PBEsol gives Mg3ZnSe2Te2 (R3m) a stiffness matrix element C13 of 29.41 GPa, a stiffness matrix element C33 of 75.13 GPa, a stiffness matrix element C44 of 13.60 GPa, a ν (Hill average) of 0.340, a polycrystalline P-wave velocity of 4.054 km s⁻¹ and a v_t (polycrystal) of 1.998 km s⁻¹. HSE06 gives monoclinic Cd₅Mg₃S₇Te (No. 8) an average volume per atom of 25.5 Å³ per atom. optB88-vdW gives rhombohedral Ni₂AgIn₄ (No. 166) (remark: doubtful: it includes the strain energy of another functional's geometry) a formation energy from the elements of -0.05 eV atom⁻¹. rVV10 predicts that C24H18N6 (P-1) (+2.4% biaxial strain in the (010) plane, other dimensions held) has an E_strain of 0.931 meV atom⁻¹ and a mean in-plane stress σ_∥ (positive = tensile) of 0.576 GPa. AM05 gives trigonal SiGeC₂ (No. 156) (under 8 GPa pressure) a calculated band gap of 1.57 eV. Experiment gives BP (zincblende, F-43m) an electron mass of 0.67 m_e (300 K). PBEsol gives BP (P42/mnm) (remark: doubtful: the gap is so narrow that the bands may be inverted) a CBM effective mass of 0.35 mₑ. rSCAN gives RbB3S5 (P1) (on the lattice of KB3S5) a calculated band gap of 2.81 eV. LDA predicts that orthorhombic V₃Mn₄Si (No. 47) has a near-Fermi-level density of states (DOS, window half-width ≈ 0.2 eV) of 0.732 states/eV per atom, a degree of spin polarisation around E_F of -58.05 % and a max. atomic spin moment m_s of 0.660 Bohr magnetons.